## KCs₃I₄ (Cmmm)
LDA results
polycrystalline shear modulus in the Voigt-Reuss-Hill approximation: 7.26 GPa
modulus of elasticity (Hill average): 19.26 GPa
highest Γ-point phonon frequency of the simulation cell: 115.5 cm^-1
isotropic Poisson ratio (VRH): 0.327
polycrystalline longitudinal sound velocity: 2.606 km/s
S-wave velocity of the polycrystalline material: 1.322 km/s

## WMo₃N₄ (P6̄m2), +0.8% uniaxial strain along [11-20]
MGGAC results
electronic DOS in a window of about ±0.2 eV centered on the Fermi energy: 0.520 states/eV per atom

## tetragonal strontium carbide (I4/mmm)
r2SCAN results
computed energy band gap: 2.0 eV

## AlHgTeBr (P3m1)
HSE06 results
computed lowest direct band-gap energy E_dir: 3.067 eV

## Na3Li5Te4 (P-43m)
PBEsol results
K0: 24 GPa

## In₂FeSi (P6₃/mmc)
r2SCAN results
remark: doubtful: it relaxed to a cell whose proportions differ from the given one's by over 8%
frequency of the lowest Γ-point optical mode (negative values denote imaginary frequencies): 35.85 cm^-1

## SrMgAu2Zn2 (P-3m1)
HISS results
electronic DOS in a window of about ±0.2 eV centered on the Fermi energy: 0.360 states/eV per atom

## barium trisulfide (C2/m)
PET-OMat-S (machine-learned potential) results
formation energy per atom: -1.0 eV atom⁻¹

## Sn₂ZrHfSe₈ (I4̄m2)
PBEsol results
electronic DOS in a window of about ±0.4 eV centered on the Fermi energy: 0.260 states/eV per atom

## LuLa₃S₄ (Cmmm)
HSE06 results
remark: doubtful: it includes the strain energy of another functional's geometry
formation energy per atom: -2.3 eV atom⁻¹

## PdSeO4 (C2/c), +3.6% uniaxial strain along [100], other dimensions held
LDA results
computed energy band gap: 1.2 eV

## Sn₂Ru (I4/mcm), -1% biaxial strain in the (110) plane
HSE06 results
computed energy band gap: 0.0 eV